When MnAl5 in No. 189 is calculated with DFT-r2SCAN, the largest atomic moment is 2.88 μB, the magnetisation is 0.00 T, the size of the spin polarisation at Fermi level is 0.00 % and the lead of parallel spins over the best other order is -194 meV per magnetic atom.
When the (100) surface plane of ZrS2 in No. 227 is calculated with DFT-r2SCAN (remark: on (100), nearest to S and Zr), the barrier to splitting adsorbed H2 in r2SCAN is 0.98 eV, the barrier to splitting gaseous H2 in r2SCAN is 0.804 eV, the energy of H2's fragments side by side in r2SCAN is 0.72 eV and the transition-state energy for splitting H2 in r2SCAN is 0.80 eV.